First-principles data

HSE06 (partly with r2SCAN force constants) + T-matrix and Boltzmann transport run on zinc-blende boron nitride, point defect P_N, charge state 0, 1×10²⁰ defects per cm³ (remark: the same calculation in r2SCAN missed its lab check) finished: mode-averaged phonon-defect scattering rate at 3 THz with only the interatomic force constants (IFCs) perturbed = 0.018 ns⁻¹, mode-averaged phonon-defect scattering rate at 4 THz with only the interatomic force constants (IFCs) perturbed = 0.058 ns⁻¹, mode-averaged phonon-defect scattering rate at 6 THz with only the interatomic force constants (IFCs) perturbed = 0.34 ns⁻¹, mode-averaged phonon-defect scattering rate at 8 THz with only the interatomic force constants (IFCs) perturbed = 1.3 ns⁻¹, mode-averaged phonon-defect scattering rate at 12 THz with only the interatomic force constants (IFCs) perturbed = 8.6 ns⁻¹, mode-averaged phonon-defect scattering rate at 16 THz with only the interatomic force constants (IFCs) perturbed = 50 ns⁻¹
r2SCAN on r2SCAN+rVV10 geometries run on amorphous SiO₂ network, reaction Si-O + H2 → Si-H + H-O of one molecule with one Si-O bond, mean of representative bonds, n = 3 (remark: barely checked against measurements; a learned potential made the glass; probably about 0.2 eV too low, to judge by coupled cluster on molecules) finished: E(TS) − E(free molecule) − E(empty glass) = 2.74 eV, Ea (from the molecule's lowest state next to the bond) = 2.76 eV